Calculated properties

According to SevenNet-l3i5 (machine-learned potential), a neutral missing nickel atom (site 1 of 4) in RhNi4CuAl6 intermetallic in Amm2, #38 (24-atom supercell, elemental reference states) has a formation energy E_f of 1.09 eV.

At the SG4 level, gallium incorporated on the silicon sublattice (next to 3 C) in CGe2Si in Pm, #6 (substitution level 1/6) (remark: doubtful: the average over energy may be far from the value at the Fermi level itself, and can even change the other way) shows an electronic DOS in a window of about ±0.4 eV centered on the Fermi energy of 0.088 states/eV per atom.

At the r2SCAN+D3(BJ) level, tellurium incorporated on the sulfur sublattice in α-HgS (substitution level 1/12) (remark: doubtful: two programs disagree under rev-vdW-DF2) shows a calculated largest spacing between adjacent energy levels near the Fermi level of 1.503 eV and a calculated energy separation between the highest filled and lowest empty states of 1.503 eV. In the lab, undoped HgS (α (cinnabar, hexagonal), P3121) shows a band gap of 2.0 eV.

At the PET-OMat-S (machine-learned potential) level, a neutral missing titanium atom in hafnium titanium silicide Hf2TiSi2 in P4/mbm, #127 (30-atom supercell, elemental reference states) shows a formation energy E_f of 2.90 eV.

According to SG4, Cd substituting for Au (next to 3 Au) in La2Au3Cu in Pmm2 (1 in 12) has an electronic DOS in a window of about ±0.4 eV centered on the Fermi energy of 0.705 states/eV per atom.

According to HSEsol, the (110) surface of Sc3Pd2Zn in P4/mmm (9.3 Å film) (remark: doubtful: it includes the strain energy of another functional's geometry) has an E_surf of 1.43 J/m2.

At the r2SCAN+SOC level, BiN2STi4 in P-6m2, #187 (remark: doubtful: it includes the strain energy of another functional's geometry) shows a ΔE_f of -1.36 eV per atom.

At the HSE06 hybrid DFT level, the (010) surface plane of ordered Al0.8Ga0.2P0.6As0.4 in Cm, #8 (7.8 Å thick film) shows a calculated minimum direct band gap of 2.024 eV.

According to DFT (PBEsol), the (110) surface plane of Pd4NiAl5 intermetallic in P4/mmm, #123 (6.3 Å thick film) has an electronic DOS in a window of about ±0.2 eV centered on the Fermi energy of 0.424 states/eV per atom.

At the SG4 level, bismuth incorporated on the germanium sublattice in Ge2Mo3Si4 in I4/mmm, #139 (25% Bi doping) shows an electronic DOS in a window of about ±0.4 eV centered on the Fermi energy of 0.223 states/eV per atom.

At the PET-OMat-S (machine-learned potential) level, ordered Sr1.5Ca0.5Zn in P4/mmm, #123 (remark: without LO-TO splitting) shows a maximum zone-center phonon frequency (no LO-TO splitting) of 126 cm-1.

According to rVV10, SnS2 in R-3m has an a-axis lattice constant of 3.743 Å and a unit cell dimension c of 52.55 Å. Measurements on it find a = 3.647, c = 53.118 Å (18R).